Calculated properties

monoclinic ZrO2, vacant O site (VO), O site with Zr coordination number 4 and average bond distance 2.21 Å, supercell moment 0 μB for charge 0, 1 μB for charge -1 by r2SCAN (remark: this method missed its lab check) => transition level above valence band (0/-1) 4.14 eV, transition level below conduction band (0/-1) 0.01 eV
diamond cubic Si (Fd-3m), W on Si's site, in its lowest form at each charge by DD-r²SCAN => transition level above valence band (0/-1) 1.05 eV, pressure coefficient of the transition level's height above the valence band (0/-1) -10 meV/GPa, pressure coefficient of the transition level's depth below the conduction band (0/-1) -7 meV/GPa
ferroelectric LiNbO3 (R3c), In on Nb's site by DD-RSH-CAM (remark: a charge may not be stable; the carriers may be the host's own) => transition level above valence band (+4/+3) 1.85 eV, transition level below conduction band (+4/+3) 4.44 eV
free-standing 2H-MoSe2 ML with W at one Mo site and an H atom adsorbed beside it by dielectric-dependent range-separated hybrid r²SCAN (remark: the same atoms are lower as another defect; such values missed their lab check) => transition level above valence band (+1/0) 1.11 eV, transition level below conduction band (+1/0) 1.32 eV, transition level relative to the vacuum level (+1/0) -4.87 eV, transition level above valence band (0/-1) 2.00 eV, transition level below conduction band (0/-1) 0.44 eV, transition level relative to the vacuum level (0/-1) -3.99 eV
monoclinic ordered In0.125Al0.875N (Cm), In-site Zn (ZnIn), ordered phase of the alloy by DD-RSH-CAM (remark: a charge may not be stable; a lower state may be missing; this method missed its lab check) => transition level above valence band (+1/0) 0.60 eV, transition level below conduction band (+1/0) 4.62 eV, transition level above valence band (0/-1) 1.41 eV, transition level below conduction band (0/-1) 3.81 eV
zincblende GaSb (F-43m), Sb-site Sn (SnSb) by HSE06 (remark: an unsure finite-size correction; spin-orbit coupling matters here, and is left out; may be too deep; not checked against measurements) => transition level above valence band (0/-1) 0.11 eV, transition level below conduction band (0/-1) 0.77 eV
low quartz (SiO2), Si-site Sb (SbSi), energetically preferred configuration in each charge state by DD-r²SCAN (remark: not checked against measurements) => transition level above valence band (0/-1) 5.93 eV, pressure coefficient of the transition level's height above the valence band (0/-1) 97 meV/GPa, pressure coefficient of the transition level's depth below the conduction band (0/-1) 32 meV/GPa
4H-SiC, H–N complex (H_{i}–N_{i}), net magnetization 1 μB (q = +1), 0 μB (q = 0) by HSE06 => transition level above valence band (+1/0) 0.62 eV, transition level below conduction band (+1/0) 2.52 eV
W_Se in free-standing monolayer 2H-WSe2 under 2% biaxial tensile strain by HSE06 (remark: such values missed their lab check) => transition level above valence band (0/-1) 1.45 eV, transition level below conduction band (0/-1) 0.34 eV, transition level relative to the vacuum level (0/-1) -4.11 eV
CuAu-ordered GaAlAs2 (P-4m2), Cr on Ga's site, an ordered alloy by HSE06 (remark: less sure for a partly filled d or f shell; this method missed its lab check) => transition level above valence band (+1/0) 0.18 eV, transition level below conduction band (+1/0) 1.66 eV, transition level above valence band (0/-1) 0.80 eV, transition level below conduction band (0/-1) 1.05 eV
InGaZnO4 (P2/m), Ga on Zn's site next to interstitial O, with its cations ordered, in its lowest form at each charge by DD-r²SCAN (remark: the pair may not be bound; not checked against measurements) => transition level above valence band (+1/-1) 2.55 eV, pressure coefficient of the transition level's height above the valence band (+1/-1) -11 meV/GPa, pressure coefficient of the transition level's depth below the conduction band (+1/-1) 34 meV/GPa
rhombohedral LaAlO3 (R-3c), interstitial H atom (H_{i}), energetically preferred configuration in each charge state by DD-r²SCAN (remark: not checked against measurements) => transition level above valence band (+1/-1) 4.79 eV